DFT results

compound  space group  functional  result
ZnSc2O4 spinel  -  LDA  cell volume per atom 11 Å3/atom
Ag2HgGeSe2S2  C2  HSE06  calculated Eg (direct) 1.08 eV; calculated band gap with SOC 1.04 eV